Calculated properties

Task: estimate the RPBE on r²SCAN+rVV10 geometries result for a wurtzite-phase ZnO (0001) layer between two grounded N-terminated ZrN (111) contacts (film: 8 cation layers, single domain, electrodes: cubic (B1) ZrN strained to film, interfaces: abrupt) (remark: the same calculation in HSE06 missed its lab check; carriers spilled into the film in r2SCAN+rVV10, so barriers and fields reflect a pinned band edge, not the interface).
Answer: electron barrier (interface that the polarization points away from) 1.10 eV, electron barrier (interface that the polarization points toward) -0.13 eV, hole barrier (interface that the polarization points away from) -0.18 eV and hole barrier (interface that the polarization points toward) 1.05 eV

Q: What does r²SCAN+rVV10 give for Ti-doped polar orthorhombic HfO2 (Pca2₁) with Ti on 12.5% of cation sites (in-plane lattice fixed to the polar phase's (111) plane at -2% biaxial strain, most stable orientation of this phase, one Hf28Ti4O64 special quasirandom structure) (remark: not checked against measurements)?
A: The theoretical band gap (counting any defect levels) is 3.40 eV.

Q: What does rev-vdW-DF2 give for the reaction SiIN(CH3)2* → N(CH3)2* + SiI* on Si/Ti-terminated Ti5Si3(0001) (remark: the program warned about an electronic state)?
A: The N-Si distance in the transition state (breaking bond) is 3.52 Å, the magnitude of the transition state's imaginary frequency (rigid slab) is 110 cm-1, the net Bader charge on the adsorbate in the transition state is -1.22 e and the zero-point correction to the forward barrier is -0.06 eV.

Task: estimate the transition-state theory on r²SCAN+rVV10 result for the etch step (*Ge)GeBr3 + HBr(g) → *GeH + GeBr4(g) (HBr breaking the last Ge-Ge back bond; once the site has reacted with 2 Br2) on bromine-passivated Ge(100)-2×1 surface with one bromine atom on each dimer atom (1.28 nm² slab model) (remark: this method missed its lab check on barriers; a barrierless path may exist; a higher saddle may lie on the way; includes the strain of a crowded layer; other bonds change too; the saddle covers only a later part of the step).
Answer: log10 of the rate constant of crossing the barrier in s⁻¹ (from the start of the path, 25 °C) -0.5, log10 of the rate constant of crossing the barrier in s⁻¹ (from the start of the path, 250 °C) 4.4 and log10 of the rate constant of crossing the barrier in s⁻¹ (from the start of the path, 600 °C) 7.1

Q: What does r²SCAN+rVV10 give for Bi_5 on single-layer WS2 (most stable structure located, not reacted with the substrate) (remark: this method missed its lab check)?
A: The binding energy per atom against isolated adatoms (positive if bound) is 1.73 eV, the energy to detach one atom as an isolated adatom is 1.25 eV, the binding energy per atom against free atoms (positive if bound) is 2.01 eV and the energy to split into adsorbed clusters of 3 and 2 atoms is 2.35 eV.

Q: What does PBEsol on r²SCAN+rVV10 geometries give for a freestanding (100)-oriented HfO2 thin film 6 cation layers thick, cut from the ferroelectric orthorhombic Pca2_1 phase (polar axis ∥ c, uncapped, 1×2 cell, Hf-site Nd doping in the surface cation plane, 2 Nd and 1 O vacancy per 51 Å²) (remark: the same calculation in r2SCAN+rVV10 missed its lab check; the doped film is only metastable; includes a lasting rearrangement of the host; the doped film is only metastable with the dopants in the middle; includes a rearrangement of a face with the dopants in the middle)?
A: The segregation energy from the film's middle (negative if favorable) is -1.020 eV per Nd.

Task: estimate the HSE06 (relaxed in HSE06) result for H interstitial in amorphous In-Ga-Zn-O (In:Ga:Zn = 2:2:1) (N = 168 atoms, sample 1, E_F − E_CBM = 0, with respect to ½H2) (remark: a learned potential made the glass; not checked against measurements).
Answer: formation energy at the most stable site (charge +1) -1.06 eV

Task: estimate the r2SCAN result for Pt_Ba in tetragonal perovskite BaTiO3 (remark: the perfect host is probably unstable at 0 K; the spin is unsure).
Answer: unpaired electrons (charge +6) 0.0, unpaired electrons (charge +5) 1, unpaired electrons (charge +1) 1, unpaired electrons (charge 0) 0.0, local moment on the Pt atom (charge +5, in its PAW sphere) 0.17 μB and local moment on the Pt atom (charge +1, in its PAW sphere) 0.55 μB

Task: estimate the r²SCAN+rVV10 result for an isolated GeO2(001) slab of 6 cation planes built from the α-PbO2-like Pbcn phase (5 H2O adsorbed per side per 46 Å², (2×1) surface unit cell, indices of the 4.3 × 5.3 × 4.8 Å bulk cell) (remark: not checked against measurements).
Answer: spacing between cation layers 1 and 2 (counted from the surface, mean of both faces) 2.417 Å, spacing between cation layers 2 and 3 (counted from the surface, mean of both faces) 2.382 Å and spacing between cation layers 3 and 4 (counted from the surface, mean of both faces) 2.390 Å

Q: What does r²SCAN+rVV10 give for a 4-atom Mo cluster on bare IrO2(110) (lowest form found, unreacted with the surface) (remark: this method missed its lab check; may include a change of the surface itself; rests on an intact structure that is metastable against reacting with the surface; the program warned about an electronic state; the thin slab distorts)?
A: The energy to detach one atom as an isolated adatom is 0.27 eV.

Q: What does HSE06 give for Si_Y in cubic Y2O3 in Ia-3 (charge 0, spin 1/2, on the Y site with 6 O at a mean 2.28 Å, about C1 symmetry, nucleus: O with 4 Y at 2.23 to 2.30 Å, 4.26 Å from the atom with the most spin, mean of 2 alike) (remark: this charge is never the stable one)?
A: The isotropic ¹⁷O hyperfine coupling a is -17.7 MHz, the axial ¹⁷O hyperfine coupling b (A∥ = a + 2b) is -3.33 MHz, the quadrupole coupling eQVzz/h of ¹⁷O is -1.00 MHz, the field-gradient asymmetry η is 0.34, the net spin on the atom (in its Voronoi cell) is 0.064 electrons and the net s spin on the atom (in its PAW sphere) is 0.002 electrons.

Q: What does r²SCAN+rVV10 give for Si dangling bond with two Si and one O back bonds near the Si(001)/Al2O3 interface (0.6 Å into the Si from interface 2, the lower (001) face of Si against Al2O3, total charge 0, reaction: Si-H + H′2 → Si-H′ + HH′) (remark: one path at one site in one model; the same calculation in HSE06 missed its lab check)?
A: The forward barrier is 1.96 eV, the reverse barrier is 1.97 eV and the reaction energy (final less initial state) is -0.01 eV.

Task: estimate the HSE06 ΔSCF on r²SCAN+rVV10 geometries result for a C atom (bonded to 2 C and F; one of 2 alike) of intact adsorbed hexafluorobutadiene on fluorinated monoclinic HfO2(-111) surface (18.3 F/nm²) (θ = 0.76 nm⁻²) (remark: its lab check passed, but had no case like this; the surface is metastable, as it has a lower form).
Answer: core-level C 1s binding energy (from the vacuum level of the adsorbate-free surface, calibrated to one measured line) 293.76 eV

Task: estimate the r²SCAN ΔSCF on r²SCAN+rVV10 geometries result for an O atom (in OH; bonded to H, and to 2 Pd of the surface; donating an H bond to O) of reacted H2O2 (split into 2 × OH (on Pd)) on bare Pd(111) surface (θ = 0.95 nm⁻²) (remark: other products may be lower).
Answer: core-level O 1s binding energy (from the Fermi level, calibrated to one measured line) 529.53 eV

Task: estimate the DLPNO-CCSD(T)/CBS//B3LYP-D4 plus ωB97M-V/SMD solvation result for the aqueous cleavage of the Si-N bond of Si(NH2)F2-NHSiH3 (a cluster model of silicon nitride) by the HO2⁻ anion with its O-O bond intact (explicit solvation by 3 further H2O, 1 mol dm⁻³ etchant, associative mechanism as an alternative to the lowest route found) (remark: this method missed its lab check; ωB97M-V's Si-N barriers are far below those from measured etch rates).
Answer: Gibbs energy barrier at 25 °C (largest rise from the reactants or any minimum reached first) 48.7 kJ/mol

Q: What does HSE06 on r²SCAN geometries give for zinc-blende SiC (3C, F-43m) with 6.25% Zn substitution on the Si sublattice (3.0×10²¹ dopants/cm³) (periodic charge-neutral doping, pristine r2SCAN lattice constants, SOC not included) (remark: not checked against measurements; unreliable, as the coarse k-mesh may polarize the carriers falsely; its carriers are neither clearly free nor bound)?
A: The magnetic moment per dopant is 2 μB, the magnetic moment on Zn is 0.17 μB and the magnetic moment on Zn's neighbors is 0.72 μB.

Task: estimate the r²SCAN ΔSCF on r²SCAN+rVV10 geometries result for a Hf atom (bonded to O and 7 C, and to 3 Ru of the surface) of intact adsorbed Hf(MeCp)2Me(OMe) on bare Ru(0001) surface (θ = 0.63 nm⁻²) (remark: not checked against measurements; partly dissociated, with a bond stretched by over 18%; at best metastable, as a reacted form is lower; less sure for a transition metal in a compound).
Answer: core-level Hf 4f7/2 binding-energy shift (relative to Hf bonded to O and 11 C in gaseous Hf(MeCp)2Me(OMe), after adding the adsorbate-free surface's work function) -0.26 eV, initial-state part of the Hf 4f7/2 shift (relative to Hf bonded to O and 11 C in gaseous Hf(MeCp)2Me(OMe), after adding the adsorbate-free surface's work function) 2.09 eV and final-state (screening) part of the Hf 4f7/2 shift (relative to Hf bonded to O and 11 C in gaseous Hf(MeCp)2Me(OMe), after adding the adsorbate-free surface's work function) -2.35 eV

Q: What does r²SCAN + one-dimensional multiphonon theory with HSE06 coupling give for Na_In in ZB InP (total spin moment of 1 μB in the -1 charge state and 0 μB in the -2 charge state) (remark: from an extrapolated curve; such values missed their lab check badly, and real capture can be far faster)?
A: The direct multiphonon capture cross-section at 300 K (electron capture at charge -1) is 8.7e-20 cm².

Task: estimate the r²SCAN+rVV10 result for the reaction O-ZnMe* + O3 → O-Zn(OOOMe)* (oxidant's insertion; following O-H* + ZnMe2 → O-ZnMe* + CH4; the grafted Zn is bonded to one O of the surface) on α-cristobalite SiO2(101) with 4.9 single silanols per nm² (1.63 nm² cell) (remark: not checked against measurements; a spin crossing wasn't calculated; its electronic state is in doubt; one determinant describes ozone poorly; the surface has already gained unpaired spins).
Answer: activation barrier (from the adsorbed state) 0.17 eV and overall barrier (largest rise from any state to a later one) 0.17 eV

Q: What does r2SCAN give for interstitial Co in Ni2Si in Pnma (remark: not checked against measurements; it pushes an atom of Ni off its site)?
A: The solution energy (against bulk Co) is 3.53 eV.

Task: estimate the RPBE//r²SCAN+rVV10 result for the reaction N-H* + MoO2Cl2 → N-MoO2Cl* + HCl (first ligand exchange) on silicon (100)-(2×1) surface passivated with one NH2 and one H per dimer, NH2 groups in a line on one side of the dimer row (lateral cell area of 1.18 nm²) (remark: r2SCAN+rVV10 missed its lab check on barriers).
Answer: reverse barrier (largest rise from a minimum to a saddle) 0.38 eV

Q: What does r2SCAN give for a nearest-neighbor V_As–H_i pair in zinc blende AlAs in F-43m (charge +2, atom: Al with 1 H at 1.66 Å and 3 As at 2.46 to 2.47 Å, 1.7 Å from the defect)?
A: The Bader charge of Al (ground state) is 2.04 e and the change in the Bader charge of Al (from the perfect crystal) is 0.05 e.

Task: estimate the harmonic transition-state theory on r²SCAN+rVV10//rev-vdW-DF2 result for (CH3)2NNH2* → N(CH3)2* + NH2* on NH-precovered Mo(110) (10.7 NH/nm²) (lateral cell area: 1.12 nm²) (remark: the same calculation in rev-vdW-DF2 missed its lab check on clean surfaces' barriers; any barrier to entering the layer is left out; may be too fast, as any rise to the separated fragments isn't counted; further bonds break past the saddle).
Answer: log10 of the reaction probability per collision from the gas (300 °C, if the layer doesn't block it) -4.0

Q: What does DD-PBE0 on r²SCAN+rVV10 geometries give for SrTiO3 (perovskite, 8 f.u. cell, 1 Ca in place of Sr, 1 Zr in place of Ti) (one SQS supercell relaxed to zero stress, P1 symmetry) (remark: not checked against measurements)?
A: The theoretical band gap is 3.79 eV.